{"compound": "Sn3In5", "space_group": "P4/mmm", "method": "MS1", "D(E) averaged from about 0.4 eV below to about 0.4 eV above EF [states/eV per atom]": 0.456}
{"compound": "Sb3Te2Se2", "space_group": "C2/m", "system": "S substituting for Te, 8.33% S", "method": "optB86b-vdW", "remark": "doubtful: the cells may differ in a second way, such as a distortion that only some of them made, so their differences needn't come from the stated change", "D(E) averaged from about 0.4 eV below to about 0.4 eV above EF [states/eV per atom]": 0.319}
{"compound": "PdLa2Si3", "space_group": "Fmmm", "system": "neutral point defect V_La (next to 4 Pd and 8 Si), cell size N_atoms = 24", "method": "r2SCAN+SOC", "D(E) averaged from about 0.4 eV below to about 0.4 eV above EF [states/eV per atom]": 0.357}
{"compound": "Y2TiNbGe2", "space_group": "P-4m2", "method": "DFT-r2SCAN", "D(E) averaged from about 0.4 eV below to about 0.4 eV above EF [states/eV per atom]": 0.731}
{"compound": "Ni4PdPtFe6", "space_group": "P4mm", "system": "point defect Ag_Ni (site 1 of 4), doped with 12.5% silver", "method": "TM", "D(E) averaged from about 0.4 eV below to about 0.4 eV above EF [states/eV per atom]": 0.697, "spin polarization near the Fermi level [%]": -52.12, "total spin magnetic moment of the cell [Bohr magnetons]": 39.1, "largest on-site spin moment [Bohr magnetons]": 2.807}
{"compound": "TaTe2Br2", "space_group": "C2/m", "system": "As substituting for Te (4-fold site), 1 in 16", "method": "rVV10", "D(E) averaged from about 0.4 eV below to about 0.4 eV above EF [states/eV per atom]": 0.327}
{"compound": "ZrSrPI", "space_group": "R3m", "system": "point defect Ca_Sr, substitution level 1/7", "method": "DFT-r2SCAN", "remark": "doubtful: the average over energy may be far from the value at the Fermi level itself, and can even change the other way", "D(E) averaged from about 0.4 eV below to about 0.4 eV above EF [states/eV per atom]": 0.563}
{"compound": "rock salt InAs", "system": "point defect Si_As, substitution level 1/16", "method": "r2SCAN+D3(BJ)+SOC", "D(E) averaged from about 0.4 eV below to about 0.4 eV above EF [states/eV per atom]": 0.506}
{"compound": "Sc6BSe5", "space_group": "C2/m", "system": "point defect S_Se (site 3 of 3), substitution level 1/15", "method": "DFT-HSE06", "D(E) averaged from about 0.4 eV below to about 0.4 eV above EF [states/eV per atom]": 0.357}
{"compound": "ordered Zr0.5Ti0.5Pd7", "space_group": "P4/mmm", "system": "neutral point defect V_Pd (site 1 of 5), cell size N_atoms = 32", "method": "HSEsol", "D(E) averaged from about 0.4 eV below to about 0.4 eV above EF [states/eV per atom]": 0.650}
{"compound": "ordered NbNiGe0.5Si0.5", "space_group": "P4mm", "system": "point defect Mo_Nb (next to 4 Ge, 4 Nb, 4 Ni and 1 Si), substitution level 1/8", "method": "vdW-DF-cx", "D(E) averaged from about 0.4 eV below to about 0.4 eV above EF [states/eV per atom]": 0.687}
{"compound": "NiAl7Pd6Pt2La4", "space_group": "P-42m", "system": "far configuration", "method": "r2SCAN+SOC", "D(E) averaged from about 0.4 eV below to about 0.4 eV above EF [states/eV per atom]": 0.661}